DFT results

- amorphous Ga-Zn oxide (Ga:Zn = 5:1), nearest metal to an H on metal at interstitial H (charge -1): HSE06 ΔSCF on r²SCAN geometries (remark: not checked against measurements; a learned potential made the glass; without the cell's charged background, about 0.2 eV higher per unit of positive charge; some sites include a lasting rearrangement of the glass; most sites probably have a lower form) Ga 2p binding energy minus its mean value in the defect-free film (averaged over 7 Ga sites) -0.26 eV, lowest Ga 2p chemical shift from the mean gallium binding energy in the defect-free film (7 sites where the atom is gallium) -0.70 eV, XPS binding-energy shift of Ga 2p from the gallium average in the defect-free film (highest value among 7 sites where the probed atom is Ga) 0.17 eV, site-averaged gallium 2p core-electron binding energy shift (ΔCEBE) for the 3 sites bonded to 3 oxygen and 1 hydrogen atoms, relative to the gallium mean in the defect-free film -0.04 eV, site-averaged gallium 2p core-electron binding energy shift (ΔCEBE) for the 3 sites bonded to 4 oxygen and 1 hydrogen atoms, relative to the gallium mean in the defect-free film -0.44 eV
- amorphous phase of In-Ga-Zn-O with 3:1:2 cation stoichiometry, In atom (with a share of the trapped electrons; neighbours O at 2.11, 2.22, 2.23 and 2.41 Å; nearest metal In at 2.84 Å; 5.45 Å from the defect) at interstitial H (charge -1; as a hydroxyl; nearest metals Ga at 2.4 Å, In at 2.6 Å, Zn at 2.7 Å, In at 2.7 Å and In at 2.9 Å): LAK on r²SCAN geometries (remark: such values missed their lab check, which had only other elements; a learned potential made the glass; metals trap two of the electrons, and in HSE06 such forms are almost never as stable as charge +1; includes a lasting rearrangement of the glass) ¹¹⁵In nuclear quadrupole coupling constant (C_Q) -339 MHz, η_Q 0.30
- amorphous oxide of In and Zn in the atomic ratio 1:3, O atom (bonded to 1 In and 3 Zn; 3.09 Å from the defect) at an O vacancy holding one H (charge -1; as H on metal; the missing O was bonded to 1 In and 3 Zn; nearest metals In at 1.4 Å, Zn at 1.8 Å, Zn at 2.1 Å, Zn at 2.7 Å and Zn at 3.3 Å): HSE06 on r²SCAN geometries (remark: such values missed their lab check; a learned potential made the glass; it may ionize in a larger cell; metals trap two of the electrons, and in HSE06 such forms are almost never as stable as charge +1) nuclear quadrupole coupling constant C_Q of ¹⁷O -2.81 MHz
- N₂H₄(ads) → NH₂NH(ads) + H(ads) on MeCp-covered Ir(111) (1.2 MeCp/nm²), supercell area of 1.61 nm²: RPBE//rev-vdW-DF2 (remark: any barrier to entering the layer is left out) transition-state energy referenced to the vapor-phase reactant 0.27 eV